Computed values

With HISS, we obtain for zinc substituting for indium together with added hydrogen near the amorphous HfO₂/amorphous In₂O₃ interface (3.1 Å into the a-In₂O₃ from interface 1) (remark: one site in one model; involves a charge at which the stack's own anions bond to each other; its depth differs with its charge; the same calculation in HSE06 missed its lab check) a transition level above valence band of amorphous In2O3 (+2/0) of 1.71 eV.